crystal & case & functional & remark & E(TS) − E(free molecule) − E(empty glass) [eV] & barrier height from the molecule's lowest-energy configuration adjacent to the bond [eV] \\
\hline
amorphous silicon oxycarbide with 9% C and no H (modelled as Si42C10O64) & reaction Si-O + H2S → Si-SH + H-O of one molecule with one Si-O bond, at one 1.67 Å bond picked as typical, with the attacked Si bonded to 3 O and 1 C, and the leaving O to 2 Si at an angle of 131° to the bond & rev-vdW-DF2 on r2SCAN+rVV10 geometries & barely checked against measurements; the glass is a bond-switching model; other bonds change too; probably about 0.2 eV too low, to judge by coupled cluster on molecules; the highest of 2 saddles & 2.35 & 2.82 \\